Computed values

Ag2CuVTe4 (P-42m), (111) surface, ending in V over Te by r2SCAN+rVV10 -> workfunction 4.74 eV
Al1 Pb3 Zr5(0001) surface (P63/mcm, no. 193), top layer Zr (out of Zr2Al), then Zr3Pb3 by r2SCAN meta-GGA -> workfunction 3.39 eV
1T-silicon ditelluride(10-11) surface, top layer Te, then Si by r2SCAN+rVV10 -> workfunction 5.30 eV
Zr3Cu (P4/mmm), (001) surface, ending in Zr over Zr and Cu by r2SCAN meta-GGA -> workfunction 3.73 eV
C1 Nb2 S2(0001) surface (R-3m, no. 166), top layer S, then Nb by r2SCAN+rVV10 -> workfunction 5.79 eV
Ti3InN (Cmmm), (010) surface, ending in half a plane of In over 2 Ti by r2SCAN meta-GGA -> workfunction 4.32 eV
Fe2 N1 Ni1 Pd1(110) surface (P4/mmm, no. 123), top layer NiPdN, then 2 Fe by r2SCAN meta-GGA -> workfunction 4.84 eV
C3 Ta2 Ti2(001) surface (C2/m, no. 12), top layer Ti, then C by r2SCAN meta-GGA -> workfunction 3.24 eV